First-principles data

[r²SCAN] Ta2NiRhBe2 (Cmcm), (130) surface, no spin: workfunction = 4.72 eV
[r²SCAN] Eu2Pd6Si (R-3m), (10-17) surface: workfunction = 4.12 eV
[r²SCAN] (001)-oriented Cu3Ta4O12 surface (C2/m): workfunction = 5.42 eV
[r²SCAN] (0001)-oriented TaVAuC surface (P-3m1): workfunction = 4.59 eV
[r²SCAN] (0001)-oriented Sc2TlB3 surface (P-3m1): workfunction = 4.44 eV
[r²SCAN+rVV10] (311)-oriented AsTe surface (Fm-3m): workfunction = 4.42 eV
[r²SCAN] (001)-oriented Ti6Ga2Ge4C3 surface (C2/c): workfunction = 4.97 eV
[r²SCAN] Ti4CoBe3 (R-3m), (10-17) surface: workfunction = 3.86 eV
[r²SCAN] (30-31)-oriented V3GaSi5 surface (P3_121): workfunction = 4.41 eV
[r²SCAN] (10-1)-oriented Ta2TeSe2 surface (P2_1/m): workfunction = 4.49 eV
[r²SCAN+rVV10] (411)-oriented cesium-I surface: workfunction = 1.98 eV; vs lab value: Cs (bcc, Im-3m): work function = 1.95 eV (298 K)
[r²SCAN] MnSn (Pnma), (001) surface: workfunction = 4.14 eV
[r²SCAN] ScCo2B2 (I4/mmm), (116) surface, no spin: workfunction = 4.02 eV
[r²SCAN+rVV10] (121)-oriented Rh4CuIn5 surface (P4/m): workfunction = 4.69 eV
[r²SCAN] (0001)-oriented W2Au2C surface (R-3m): workfunction = 4.91 eV
[r²SCAN] TaIrSi (F-43m), (110) surface: workfunction = 4.40 eV